Task: estimate the ωB97M-V/SMD//B3LYP-D4 result for the aqueous cleavage of the Al-N bond of [Al(OH)3-NH2]⁻ (a cluster model of AlN in an alkali) by H3PO4 (3 further explicit waters, etchant at 1 mol/L, a path on which the metal first binds the new group) (remark: this method missed its lab check; the metal has fewer neighbors than in many solids, so may react far more easily than its film; the metal may hold too few waters; ωB97M-V's barriers on metals are below measured ones).
Answer: gas-phase electronic part of the Gibbs energy barrier at 25 °C 13.5 kJ/mol, continuum solvation part of the Gibbs energy barrier at 25 °C 28.4 kJ/mol, zero-point part of the Gibbs energy barrier at 25 °C -14.8 kJ/mol, thermal enthalpy part of the Gibbs energy barrier at 25 °C 3.7 kJ/mol and entropic (-TΔS) part of the Gibbs energy barrier at 25 °C -8.9 kJ/mol